Computed values

amorphous In-Ga oxide (In:Ga = 1:5), Ga atom (bonded to 4 O; 3.34 Å from the defect) at interstitial H (charge -1; as a hydroxyl; nearest metals Ga at 2.3 Å, Ga at 2.5 Å, Ga at 2.6 Å, Ga at 2.7 Å and Ga at 2.7 Å)
functional: HSE06 on r²SCAN geometries
remark: such values missed their lab check; a learned potential made the glass; metals trap two of the electrons, and in HSE06 such forms are almost never as stable as charge +1; includes a lasting rearrangement of the glass
⁷¹Ga quadrupolar coupling constant C_Q: 17.6 MHz

amorphous Ga-Zn oxide (Ga:Zn = 5:1), Ga atom (bonded to 4 O; 3.81 Å from the defect) at interstitial H (charge -1; as H on metal; nearest metals Zn at 1.7 Å, Ga at 1.7 Å, Zn at 2.8 Å, Ga at 3.1 Å and Ga at 3.1 Å)
functional: LAK on r²SCAN geometries
remark: such values missed their lab check; a learned potential made the glass; usually not the lowest form at this charge
⁷¹Ga quadrupolar coupling constant C_Q: -17.4 MHz